Calculated properties

| formula | space group | case | functional | remark | result | measured |
|---|---|---|---|---|---|---|
| ordered In₀.₅Ga₀.₅S | R3m, no. 160 | ultrathin sheet, 2 ML | HSE06@PBE | - | computed band gap 2.21 eV | - |
| SnGe₃Si₂N₈ | Pm, no. 6 | - | DFT (PBE) | - | lattice constant a 8.042 Å; lattice constant b 3.097 Å; lattice constant c 8.139 Å; density 4.752 g/cm³; mean distance to the nearest neighbour 1.811 Å; β of the conventional cell 119.5 ° | - |
| spinel CoCr2O4 | Fd-3m | neutral Co vacancy, 28-atom cell | DFT (PBEsol) | - | computed gap between filled and empty levels 0.000 eV | - |
| (010)-oriented Al₅InN₆ surface | C2/m, no. 12 | film thickness 8.9 Å | DFT (PBE) | - | ionization energy 4.56 eV | - |
| (110)-oriented PtSn₄ surface | Ccce, no. 68 | film thickness 8.4 Å | SevenNet-l3i5 (machine-learned potential) | - | surface energy 0.42 J/m² | - |
| (010)-oriented TiPdSi₂ surface | Pmc2₁, no. 26 | film thickness 4.8 Å | DFT (PBEsol) | - | electron affinity 4.57 eV | - |
| (010)-oriented Cs₄NF surface | C2/m, no. 12 | film thickness 6.8 Å | WC | doubtful: the pseudopotential, basis or grid may have caused an error | work function 0.39 eV | - |
| Ga₄Al₃N₄P₃ | Cm, no. 8 | C on the N site (site 4 of 4), x_C = 25% | DFT (PBEsol) | - | lattice constant a 11.51 Å; lattice constant b 3.295 Å; lattice constant c 10.74 Å; mean distance from the doped site to its 4 nearest neighbours 1.970 Å; change in volume per atom 0.726 % | - |
| cubic perovskite BaMoO₃ | Pm-3m, no. 221 | neutral O vacancy, 40-atom host supercell | DFT (PBE) | - | density of states within about 0.4 eV of the Fermi level 0.455 states/eV per atom | - |
| 4H-tin disulfide | - | ultrathin sheet, 2 ML | HSE06@PBE | - | electron affinity 5.03 eV | SnS2 (P-3m1): electron affinity = 4.2 eV |
| ordered Mg₀.₂₅Zn₀.₇₅O | P3m1, no. 156 | - | r2SCAN meta-GGA | - | lattice constant a 3.252 Å; lattice constant c 10.36 Å | - |
| ScBSe3 | I-4m2 | (100) surface, 3.6 Å film | DFT (PBEsol) | - | electron affinity 4.69 eV | - |
| (11-20)-oriented ordered ZnS₀.₅Se₀.₅ surface | R3m, no. 160 | film thickness 7.9 Å | MACE-MPA-0 (machine-learned potential) | - | surface energy 0.34 J/m² | - |
| TiTa₄VC₄ | C2/m, no. 12 | - | LAK | - | density of states within about 0.4 eV of the Fermi level 0.267 states/eV per atom | - |
| ordered MgS₀.₅Te₀.₅ | P3m1, no. 156 | Br on the Te site, x_Br = 25% | DFT-LDA | - | lattice constant a 4.169 Å; lattice constant c 6.979 Å; mean distance from the doped site to its 4 nearest neighbours 2.715 Å; change in volume per atom -1.952 % | - |
| GaTeCl | Pnnm, no. 58 | ultrathin sheet, 1 layer thick | PBE+D3 | - | ionization energy 6.57 eV | - |
| TaNbC | P3m1 | (11-20) surface, 7.8 Å film | DFT (PBEsol) | - | density of states within about 0.2 eV of the Fermi level 0.626 states/eV per atom | - |
| MgHfB₄ | Pmmm, no. 47 | neutral H interstitial, supercell size: 24 atoms, reference: pure elements | DFT (PBE) | doubtful: it includes the strain energy of another functional's geometry | formation energy 1.21 eV | - |
| Ti2S2TeSe | - | sheet | DFT (PBEsol) | - | computed band gap 0.00 eV | - |
| V2CN | P4/mmm | (110) surface, 6.2 Å film | PET-OMAD-S (machine-learned potential) | - | surface energy 1.03 J/m² | - |
| BaSrH₃NO₆ | P-6, no. 174 | - | MACE-MPA-0 (machine-learned potential) | - | shear modulus (Hill average) 20.38 GPa; Young's modulus (Hill average) 53.60 GPa; highest zone-centre vibration of the computed cell 3645 cm⁻¹; Poisson's ratio (Hill average) 0.315; longitudinal speed of sound in a polycrystal 4.548 km/s; transverse speed of sound in a polycrystal 2.364 km/s | - |
| lithium iron nitride | C2/c, no. 15 | neutral Fe vacancy, supercell size: 24 atoms, reference: pure elements | vdW-DF-cx | doubtful: it includes the strain energy of another functional's geometry | formation energy 1.32 eV | - |
| (010)-oriented ordered Sn₀.₅Ge₀.₅O₂ surface | Cmmm, no. 65 | film thickness 9.8 Å | PBE+D3(BJ) | - | electron affinity 6.29 eV | - |
| antiperovskite La₃InC | - | neutral C vacancy, supercell size: 40 atoms, reference: pure elements | revPBE | doubtful: it includes the strain energy of another functional's geometry | formation energy 0.15 eV | - |
| willemite-II silicon nitride | I-43d, no. 220 | neutral N vacancy, 56-atom host supercell | r2SCAN meta-GGA | - | net spin moment of the cell 1 μB; largest spin moment on one atom 0.050 μB | - |
| antimony | - | (0001)-oriented slab, t ≈ 15 Å, outermost Sb atoms replaced with As | HSE06 hybrid DFT | - | computed band gap 0.00 eV | - |
| ordered Rb₀.₇₅Na₀.₂₅ | Fm-3m, no. 225 | - | rSCAN | - | computed band gap 0.00 eV | - |
| (001)-oriented β-tin silicon surface | - | film thickness 5.3 Å | r2SCAN meta-GGA | doubtful: it includes the strain energy of another functional's geometry | surface energy 0.70 J/m² | Si (Fd-3m): surface energy = 1.23 J/m² ({111} implied) |
| YNi₂Si₂ | I4/mmm, no. 139 | neutral Si vacancy, 25-atom host supercell | DFT (PBEsol) | - | mean outward shift of the defect site's first shell of neighbours -0.039 Å; largest shift of a host atom 0.060 Å | - |
| otavite (cadmium carbonate) | - | - | DFT (PBEsol) | - | mean electronic relative permittivity 3.387; long-wavelength refractive index (mean over directions) 1.840; birefringence (extraordinary less ordinary index) -0.256 | refractive index = 1.612 (otavite, calcite type, at 589 nm, along c) |
| LiAsSe2 | C2/m | (110) surface, 10.8 Å film | DFT-LDA | doubtful: it includes the strain energy of another functional's geometry | surface energy 0.25 J/m² | - |
| PtPdSi | I-4m2, no. 119 | biaxially strained by +3% in the (001) plane | DFT (PBEsol) | - | density of states within about 0.4 eV of the Fermi level 0.359 states/eV per atom | - |